Computed values

formula  symmetry  case  theory  remark  result  lab value
zinc-blende GaSb  F-43m  (110) surface, 13.2 Å film  PBE+D3(BJ)  doubtful: it includes the strain energy of another functional's geometry  surface energy 0.7 J/m²  -
SrAu2  P6/mmm  -  DFT (PBE)  -  lattice constant a 4.800 Å; lattice constant c 3.937 Å  -
tantalum niobium carbide (TaNbC)  Cm  -  PET-OMAD-S (machine-learned potential)  -  formation energy -0.6 eV per atom  -
strontium calcium fluoride (SrCa2F6)  I4/mmm  neutral fluorine vacancy defect (10-fold site), cell size N_atoms = 36  DFT (PBE)  -  net spin moment of the cell 1 μB; largest spin moment on one atom 0.027 μB  -
NaTl-type LiZn  Fd-3m  (111) surface, 14.0 Å film  DFT (PBE)  -  work function 4.0 eV  -
Ga4SbAs3  P-43m  -  WC  -  theoretical band gap 0.0 eV  GaAs0.75Sb0.25 (alloy, F-43m): band gap 1.08 eV (film, 300 K, photoemission)
Ti  P6/mmm  -  DFT (PBE)  -  lattice constant a 4.580 Å; lattice constant c 2.832 Å; density 4.636 g/cm³; mean distance to the nearest neighbour 2.707 Å; shortest distance between two atoms 2.644 Å  a = 4.63, c = 2.81 Å (ω); Ti (hcp, P63/mmc): density 4.49 g/cm³
LiGaO2  Pna21  (100) surface, 8.1 Å film  DFT-LDA  doubtful: it includes the strain energy of another functional's geometry  surface energy 1.6 J/m²  -
LiNa3B4O8  P1  -  HSE06 hybrid DFT  -  theoretical band gap 6.1 eV  -
sodium cadmium antimonide (NaCdSb)  Pnma  (010) surface, 11.8 Å thick film  HSE06 hybrid DFT  -  ionization potential 4.2 eV  -
Ru-Ni compound RuNi  -  (101) slab, approximately 8 Å thick, {111} in cubic notation  DFT (PBE)  -  work function 5.1 eV  -
barium zirconium telluride (BaZrTe6)  Amm2  neutral interstitial tellurium, cell size N_atoms = 32  PBE+D3(BJ)  -  density of states within about 0.4 eV of the Fermi level 0.386 states/eV per atom  -
zirconium titanium silicide (ZrTiSi2)  Pmc2_1  arsenic on the silicon site (next to 2 Si, 3 Ti and 4 Zr), 1 of 16 replaced  DFT (PBEsol)  -  density of states within about 0.4 eV of the Fermi level 0.375 states/eV per atom  -
calcium hafnium zirconium sulfide (Ca4Hf3ZrS12)  Pm  -  DFT (PBEsol)  -  hole mass (harmonic mean over directions) 0.626 m_e; energy of mixing from CaZrS3 and CaHfS3 in the Pnma structure 0.101 meV/atom  -
Al3B3N3Sb2P  P-62m  -  PET-OMAD-S (machine-learned potential)  doubtful: it includes the strain energy of another functional's geometry  formation energy 0.0 eV per atom  -
aluminum gallium phosphide (AlGaP2)  Pmmn  (001) surface, 7.2 Å thick film  DFT-LDA  -  surface energy 0.7 J/m²  -
rock-salt LiCl  -  (001) surface, 12.8 Å thick film  DFT (PBE)  doubtful: it includes the strain energy of another functional's geometry  surface energy 0.1 J/m²  -
SnGe2N4  I-42d  -  DFT (PBE)  -  formation energy 0.2 eV per atom  -
Sr-Zr-Bi compound SrZrBi2  R-3m  -  PET-OMat-S (machine-learned potential)  -  formation energy -0.5 eV per atom  -
indium gallium aluminum nitride (In2GaAlN4)  Pm  cadmium on the aluminum site, 1 of 4 replaced  AM05  doubtful  net spin moment of the cell 0.000 μB; largest spin moment on one atom 0.000 μB  -
aluminum tantalum oxide (AlTaO4)  Cmmm  titanium on the tantalum site, 1 of 4 replaced  DFT (PBEsol)  -  lattice constant a 6.383 Å; lattice constant b 6.493 Å; lattice constant c 2.958 Å; mean distance from the doped site to its 6 nearest neighbours 1.957 Å; change in volume per atom -1.307 %  -
MoSi2C3  P3m1  neutral molybdenum vacancy defect (site 1 of 2), cell size N_atoms = 48  r2SCAN meta-GGA  -  density of states within about 0.4 eV of the Fermi level 0.227 states/eV per atom  -
GeTiO3  R-3  two-dimensional crystal, 2 ML  HSE06 hybrid DFT  doubtful: the cells may differ in a second way, such as a distortion that only some of them made, so their differences needn't come from the stated change  ionization potential 5.8 eV  -
GeSiN2O  P2_1  (001) surface, 9.7 Å thick film  HSE06@PBE  -  theoretical band gap 4.0 eV  -